First-principles data

With r2SCAN with HSE06 band edges, we obtain for an Al substitutional on Zn in orthorhombic IGZO [Cmcm] a (+/0) donor level above the valence band of 2.72 eV and a (+/0) donor level below the conduction band of 0.02 eV.
Calculations on Y on Hf's site in monoclinic HfO2 [P21/c] with r2SCAN with HSE06 band edges yield an unpaired electron number in the q = +1 state of 0.00, an unpaired electron number in the q = 0 state of 1 and an unpaired electron number in the q = -1 state of 0.00.
Calculations on the (2 0 -1) facet of monoclinic V5Te8 [C2/m] (terminated by half a plane of V, with Te beneath) with r2SCAN+rVV10 yield an outward displacement of the outermost V atoms relative to the slab centre of -0.44 Å.
Calculations on the (0 1 0) facet of monoclinic ZnSiAsP [Cc] (SiP-terminated, with ZnAs beneath) with r²SCAN yield an outward displacement of the outermost Si atoms relative to the slab centre of -0.47 Å and an outward displacement of the outermost P atoms relative to the slab centre of 0.29 Å.